When TaRh6Pt5 in Cmmm, orthorhombic is calculated with DFT (r2SCAN), the interband part of Im ε(ω) at a photon energy of 0.5 eV is 184, the interband part of Im ε(ω) at a photon energy of 0.75 eV is 96, the interband part of Im ε(ω) at a photon energy of 1 eV is 65, the interband part of Im ε(ω) at a photon energy of 1.25 eV is 51, the interband part of Im ε(ω) at a photon energy of 1.5 eV is 39 and the interband part of Im ε(ω) at a photon energy of 2 eV is 27.

We ran DFT (r2SCAN) on Mg6Rh in Cmcm, orthorhombic and found that its interband part of Im ε(ω) at a photon energy of 0.5 eV is 105, its interband part of Im ε(ω) at a photon energy of 0.75 eV is 51, its interband part of Im ε(ω) at a photon energy of 1 eV is 41, its interband part of Im ε(ω) at a photon energy of 1.25 eV is 29, its interband part of Im ε(ω) at a photon energy of 1.5 eV is 20 and its interband part of Im ε(ω) at a photon energy of 2 eV is 15.

When LaIr2P2 in P4/nmm, tetragonal is calculated with DFT (r2SCAN), the interband part of Im ε(ω) at a photon energy of 3 eV is 12 and the interband part of Im ε(ω) at a photon energy of 5 eV is 9.9.

We ran r2SCAN+rVV10 on Ca8As5Se in I-4, tetragonal and found that its interband part of Im ε(ω) at a photon energy of 0.5 eV is 19, its interband part of Im ε(ω) at a photon energy of 0.75 eV is 5.3, its interband part of Im ε(ω) at a photon energy of 1 eV is 3.8, its interband part of Im ε(ω) at a photon energy of 1.25 eV is 1.6, its interband part of Im ε(ω) at a photon energy of 1.5 eV is 0.53 and its interband part of Im ε(ω) at a photon energy of 2 eV is 0.10.

We ran r2SCAN+rVV10 on K2Sc2Bi2Se in I4/mmm and found that its interband part of Im ε(ω) at a photon energy of 0.5 eV is 3.3, its interband part of Im ε(ω) at a photon energy of 0.75 eV is 2.2, its interband part of Im ε(ω) at a photon energy of 1 eV is 5.7, its interband part of Im ε(ω) at a photon energy of 1.25 eV is 9.9, its interband part of Im ε(ω) at a photon energy of 1.5 eV is 8.4 and its interband part of Im ε(ω) at a photon energy of 2 eV is 9.9.

We ran DFT (r2SCAN) on BaPtIn2Sn in I4mm and found that its interband part of Im ε(ω) at a photon energy of 3 eV is 10 and its interband part of Im ε(ω) at a photon energy of 5 eV is 6.1.

When SrSn2 in P-3m1, trigonal is calculated with DFT (r2SCAN), the interband part of Im ε(ω) at a photon energy of 0.5 eV is 10, the interband part of Im ε(ω) at a photon energy of 0.75 eV is 9.4, the interband part of Im ε(ω) at a photon energy of 1 eV is 10, the interband part of Im ε(ω) at a photon energy of 1.25 eV is 10, the interband part of Im ε(ω) at a photon energy of 1.5 eV is 10 and the interband part of Im ε(ω) at a photon energy of 2 eV is 20.

We ran DFT (r2SCAN) on La3Cu3Al in Cmcm and found that its interband part of Im ε(ω) at a photon energy of 3 eV is 7.0 and its interband part of Im ε(ω) at a photon energy of 5 eV is 6.7.

We ran DFT (r2SCAN) on Hf2BiP in R3m, rhombohedral and found that its interband part of Im ε(ω) at a photon energy of 0.5 eV is 54, its interband part of Im ε(ω) at a photon energy of 0.75 eV is 55, its interband part of Im ε(ω) at a photon energy of 1 eV is 37, its interband part of Im ε(ω) at a photon energy of 1.25 eV is 28, its interband part of Im ε(ω) at a photon energy of 1.5 eV is 22 and its interband part of Im ε(ω) at a photon energy of 2 eV is 22.

When Y3AgCd3Ga2 in P-62m, hexagonal is calculated with DFT (r2SCAN), the interband part of Im ε(ω) at a photon energy of 0.5 eV is 55, the interband part of Im ε(ω) at a photon energy of 0.75 eV is 28, the interband part of Im ε(ω) at a photon energy of 1 eV is 20, the interband part of Im ε(ω) at a photon energy of 1.25 eV is 22, the interband part of Im ε(ω) at a photon energy of 1.5 eV is 19 and the interband part of Im ε(ω) at a photon energy of 2 eV is 22.

When Ba2Cu4Sb3As in P-4m2 is calculated with DFT (r2SCAN), the interband part of Im ε(ω) at a photon energy of 3 eV is 15 and the interband part of Im ε(ω) at a photon energy of 5 eV is 7.4.

When SrZnSi in C2/m, monoclinic is calculated with DFT (r2SCAN), the interband part of Im ε(ω) at a photon energy of 3 eV is 20 and the interband part of Im ε(ω) at a photon energy of 5 eV is 5.6.

We ran DFT (r2SCAN) on Y4Mg3Bi in R-3m and found that its interband part of Im ε(ω) at a photon energy of 3 eV is 12 and its interband part of Im ε(ω) at a photon energy of 5 eV is 5.4.

When BaSrPd4 in F-43m is calculated with DFT (r2SCAN), the interband part of Im ε(ω) at a photon energy of 0.5 eV is 22, the interband part of Im ε(ω) at a photon energy of 0.75 eV is 20, the interband part of Im ε(ω) at a photon energy of 1 eV is 19, the interband part of Im ε(ω) at a photon energy of 1.25 eV is 20, the interband part of Im ε(ω) at a photon energy of 1.5 eV is 25 and the interband part of Im ε(ω) at a photon energy of 2 eV is 23.

We ran DFT (r2SCAN) on CaLa7 in Fm-3m, cubic and found that its interband part of Im ε(ω) at a photon energy of 3 eV is 7.0 and its interband part of Im ε(ω) at a photon energy of 5 eV is 2.4.

We ran DFT (r2SCAN) on CaYRhGe2 in C2/m, monoclinic and found that its interband part of Im ε(ω) at a photon energy of 0.5 eV is 25, its interband part of Im ε(ω) at a photon energy of 0.75 eV is 23, its interband part of Im ε(ω) at a photon energy of 1 eV is 22, its interband part of Im ε(ω) at a photon energy of 1.25 eV is 20, its interband part of Im ε(ω) at a photon energy of 1.5 eV is 18 and its interband part of Im ε(ω) at a photon energy of 2 eV is 16.